DFT results

## short-circuited ZrB2(0001)/GaN(0001)/ZrB2(0001) capacitor with a wurtzite film and B-terminated electrodes, 8 cation planes thick, AlB2-type ZrB2 strained to fit the film, abrupt single-domain model, at the interface that the polarization points away from
r²SCAN+rVV10 results
remark: not checked against measurements
N_contacts/A for N(film)–B(electrode): 11.4 per nm²
minimum N(film)–B(electrode) interatomic distance d_min: 1.59 Å
mean interfacial bond length between film N and electrode B: 1.59 Å